optB88-vdW//rev-vdW-DF2 gives cyclo[C(CHC)CHCHCHCH]* → CHCHCHCHCCHC* on Ru(10-11) (remark: not checked against measurements) a reaction energy (each species adsorbed separately) of 0.16 eV. rev-vdW-DF2//r²SCAN+rVV10 gives the reaction hexyne → C6H9* + H* (by C-H scission; hexyne = 3-hexyne) on bare W(110) surface (lateral cell area: 1.13 nm²) (remark: not checked against measurements) a reaction energy (from the separated reactants to the adsorbed products, with the surface annealed) of -4.57 eV. RPBE//rev-vdW-DF2 gives the reaction Al(CH3)3Br* → Al(CH3)2Br* + CH3* on Mo(321) (remark: this method puts whole depositions too far uphill) a reaction energy (each species adsorbed separately) of -1.24 eV. r²SCAN+rVV10 predicts that the reaction O-[C2H6ClSi]* + Hf(NMe2)4 → O-Hf(NMe2)3* + [C2H6ClSi]NMe2 (Hf(NMe2)4 = tetrakis(dimethylamido)hafnium) at a full inhibitor layer of dichlorodimethylsilane (bound by SiMe2Cl2 + H* → SiC2H6Cl* + HCl; 2.8 per nm²) on amorphous SiO2 with 4.1 OH/nm² (lateral cell area: 1.45 nm²) (remark: not checked against measurements; one patch of a glass that a learned potential made; the slab has a lower form) has a reaction energy (from the separated reactants to the adsorbed products) of 0.39 eV and a reaction energy (from the separated reactants to the separated products) of -0.54 eV. RPBE//rev-vdW-DF2 predicts that SiCl2* → SiCl* + Cl* on Ir(111) (remark: not checked against measurements) has a reaction energy (each species adsorbed separately) of -0.14 eV. HSE06-D3(BJ)//r²SCAN+rVV10 predicts that the reaction SiH2Cl* → SiH2* + Cl* (decomposition of an adsorbed fragment; the group's Cl moves to a surface Si atom that is three or more bonds from its site, and its Si atom bonds to a surface Si atom that is bonded to its site) at two neighbouring rebonded atoms at a step's foot (Si-SiH2Cl and Si-Cl) on otherwise adsorbate-free Si(001)-(2×1) slab containing rebonded SB steps (4.73 nm² slab cell) (remark: not checked against measurements; a bare dimer is flat rather than buckled in some state; the steps were kept buckled, though a level form with spins is lower in some methods) has a reaction energy of -0.58 eV. optB88-vdW//rev-vdW-DF2 gives the reaction CH4* → CH3* + H* on Rh(111) precovered with 7.9 CH3 per nm² (1.01 nm² cell) (remark: not checked against measurements; the layer rearranges into a higher form than its reference, and a lower one may exist; the search may have missed a lower arrangement of the layer) a reaction energy (each species adsorbed separately) of 1.13 eV.